DFT results

At the optB88-vdW//rev-vdW-DF2 level, the reaction Al(CH3)2Cl* → Al(CH3)2* + Cl* on Al-terminated RuAl(100) precovered with 1.9 dmbd per nm² (1.61 nm² cell, dmbd: 2,3-dimethylbutadiene) (remark: the same calculation in rev-vdW-DF2 missed its lab check on clean surfaces' barriers; the barrier may be too high, as the path starts above the reactants' lowest state; the saddle has no imaginary mode on a rigid slab) shows an activation energy (E_a) relative to the adsorbed reactant state of 0.68 eV and a transition-state energy relative to the gas-phase reactant of -0.95 eV.
At the r2SCAN on HSE06 geometries level, N on O's site next to N on O's site in monoclinic ZrO2 [P21/c] (charge +1, spin 1/2, on the O site with 3 Zr at a mean 2.09 Å and the O site with 3 Zr at a mean 2.09 Å, about C1 symmetry, nucleus: N with 1 N at 1.35 Å and 2 Zr at 2.11 to 2.21 Å, part of the defect and with the most spin) shows a ¹⁴N nuclear quadrupole coupling constant of -4.18 MHz and a N↑ − N↓ in the atom's Voronoi cell of 0.570 electrons.